- WPt12 [Im-3]: r2SCAN+SOC DOS near E_F (about ±0.4 eV) 0.979 states/eV per atom
- Pd8SbTe2, (100)-oriented film, around 7 Å in thickness, indices relative to the ordered structure's axes, outermost Te exchanged for S: optB86b-vdW DOS near E_F (about ±0.2 eV) 0.522 states/eV per atom